First-principles data

We ran r2SCAN on Ca2NiRhGe2 (P-4m2) and found that its unscreened plasma energy of free electrons is 3.76 eV, its least unscreened plasma energy over polarisations is 2.98 eV, its lowest plasmon is 14.37 eV, its sunlight absorbed by an opaque piece is 49 %, its daylight through a 10 nm film is 33 % and its width of hyperbolic range is 0.00 eV. When PrAuBi2 (P4/nmm) is calculated with r2SCAN+rVV10, the unscreened plasma energy of free electrons is 4.85 eV, the least unscreened plasma energy over polarisations is 3.19 eV, the lowest plasmon is 12.23 eV, the plasmonic quality −ε1/ε2 at 633 nm is 0.19, the sunlight absorbed by an opaque piece is 37 % and the daylight through a 10 nm film is 17 %. We ran r2SCAN on Ti$_2$RhPdAl$_2$ (P-6m2, #187) and found that its unscreened plasma energy of free electrons is 3.37 eV, its least unscreened plasma energy over polarisations is 3.26 eV, its lowest plasmon is 17.82 eV, its plasmonic quality −ε1/ε2 at 633 nm is 0.28, its sunlight absorbed by an opaque piece is 39 % and its daylight through a 10 nm film is 24 %. We ran r2SCAN on La2MgGa7 (P-4m2) and found that its unscreened plasma energy of free electrons is 4.17 eV, its least unscreened plasma energy over polarisations is 4.11 eV, its lowest plasmon is 13.34 eV, its sunlight absorbed by an opaque piece is 37 %, its daylight through a 10 nm film is 16 % and its width of hyperbolic range is 0.00 eV. When HI$_2$ (C2/m, #12) is calculated with r2SCAN+rVV10, the unscreened plasma energy of free electrons is 2.06 eV, the least unscreened plasma energy over polarisations is 0.11 eV, the lowest plasmon is 2.26 eV, the width of clear window above plasmon is 0.00 eV, the sunlight absorbed by an opaque piece is 72 % and the daylight through a 10 nm film is 90 %. When Li$_2$FeRh$_3$O$_8$ (R-3m, #166) is calculated with r2SCAN+U, the unscreened plasma energy of free electrons is 0.95 eV, the least unscreened plasma energy over polarisations is 0.66 eV, the lowest plasmon is 1.29 eV, the width of clear window above plasmon is 1.13 eV, the sunlight absorbed by an opaque piece is 78 % and the daylight through a 10 nm film is 81 %. When BaMg2PtAg (I4mm) is calculated with r2SCAN, the unscreened plasma energy of free electrons is 4.57 eV, the least unscreened plasma energy over polarisations is 4.45 eV, the lowest plasmon is 7.60 eV, the plasmonic quality −ε1/ε2 at 633 nm is 1.2, the sunlight absorbed by an opaque piece is 31 % and the daylight through a 10 nm film is 42 %. We ran r2SCAN+rVV10 on Ca$_2$RhGa (R3m, #160) and found that its unscreened plasma energy of free electrons is 4.43 eV, its least unscreened plasma energy over polarisations is 4.05 eV, its lowest plasmon is 7.80 eV, its plasmonic quality −ε1/ε2 at 633 nm is 0.58, its sunlight absorbed by an opaque piece is 37 % and its daylight through a 10 nm film is 44 %. We ran r2SCAN on La$_2$Pd$_2$Zn (P4/mbm, #127) and found that its unscreened plasma energy of free electrons is 3.62 eV, its least unscreened plasma energy over polarisations is 3.49 eV, its lowest plasmon is 11.07 eV, its plasmonic quality −ε1/ε2 at 633 nm is 0.48, its sunlight absorbed by an opaque piece is 40 % and its daylight through a 10 nm film is 34 %. We ran r2SCAN on YMoN2 (Pnma) and found that its unscreened plasma energy of free electrons is 1.91 eV, its least unscreened plasma energy over polarisations is 1.63 eV, its lowest plasmon is 14.41 eV, its sunlight absorbed by an opaque piece is 60 %, its daylight through a 10 nm film is 37 % and its width of hyperbolic range is 0.00 eV. We ran r2SCAN on TmRhGe (Pnma) and found that its unscreened plasma energy of free electrons is 3.08 eV, its least unscreened plasma energy over polarisations is 2.57 eV, its lowest plasmon is 16.47 eV, its sunlight absorbed by an opaque piece is 50 %, its daylight through a 10 nm film is 29 % and its width of hyperbolic range is 0.00 eV. We ran r2SCAN on TiTaNbRh (P4mm, #99) and found that its unscreened plasma energy of free electrons is 4.99 eV, its least unscreened plasma energy over polarisations is 3.72 eV, its lowest plasmon is 12.90 eV, its plasmonic quality −ε1/ε2 at 633 nm is 0.32, its sunlight absorbed by an opaque piece is 35 % and its daylight through a 10 nm film is 22 %.